r2SCAN+rVV10 predicts that the reaction Zn-O + H2 → Zn-H + H-O of one molecule with one Zn-O bond in Zn₂SiO₄ (amorphous) (at one 3.4 Å bond picked for a low transition state, with the attacked Zn bonded to 3 O, and the leaving O to 1 Si and 1 Zn at angles of 107° and 120° to the bond, before the molecule comes) (remark: a learned potential made the glass) has an attacked-Zn Bader charge of 1.31 e and a QTAIM charge of the leaving O atom of -1.51 e.